## alpha-SV₃
DFT-r2SCAN results
ε_1 at 633 nm: -3.2
imaginary part of the dielectric function at 633 nm: 34

## BaPd2Zn2 [Fddd]
DFT-r2SCAN results
ε_1 at 633 nm: -4.1
imaginary part of the dielectric function at 633 nm: 14

## PdTi₅Zn₂ [I4/mmm, #139]
DFT-r2SCAN results
ε_1 at 633 nm: -3.1
imaginary part of the dielectric function at 633 nm: 16

## B₂CrRu₅Sc₂ [P4/mbm, #127]
DFT-r2SCAN results
ε_1 at 633 nm: 1.3
imaginary part of the dielectric function at 633 nm: 34